Simulation summary

When the Sr-Y pair ($\mathrm{Sr_{La}}$–$\mathrm{Y_{La}}$) in A-type La$_2$O$_3$ (charge 0, spin 1/2, about C1 symmetry, nucleus: La with 7 O at 2.36 to 2.73 Å, 2.66 Å from the atom with the most spin) is calculated with DD-PBE0 on HSE06 geometries (remark: a lower, rearranged state exists; the isotropic part lacks core polarization), the isotropic ¹³⁹La hyperfine coupling a is -14.6 MHz and the axial ¹³⁹La hyperfine coupling b (A∥ = a + 2b) is -1.02 MHz.